Calculated properties

Zr8Cu (space group I4/mmm), (100) surface, 18.9 Å film | DFT (PBEsol) | workfunction 3.46 eV
Ag5Cu2 (space group No. 166), Pd_{Ag} (site 1 of 3), on 1 of 20 sublattice sites | r2SCAN+D3(BJ) | N(E) within ~0.4 eV of E_F 0.254 states/eV per atom
AlSiO3 (space group P-31m), (10-10) surface, 8.2 Å film | HSE06 hybrid DFT | IP 6.71 eV
Hf2TiTaS2Te5Se (space group Pm) | mBEEF (remark: doubtful: it includes the strain energy of another functional's geometry) | ΔE_f -0.92 eV/atom
Hg5ZnSeTe5 (space group P1), Sb substituting for Te (site 4 of 5), 1 in 15 | DFT (PBEsol) | substitutional energy 0.93 eV
(010) RhNbO4 surface (space group No. 13), slab thickness = 17.1 Å | DFT-LDA (remark: doubtful: it includes the strain energy of another functional's geometry) | surface formation energy 1.86 J m⁻²
Ca3Mg2In2 (space group No. 71) | BLYP | ΔE_f -0.36 eV/atom
TeO2 (space group Fdd2), (010) surface, 10.6 Å film | r2SCAN+D4 | surface formation energy 0.60 J m⁻²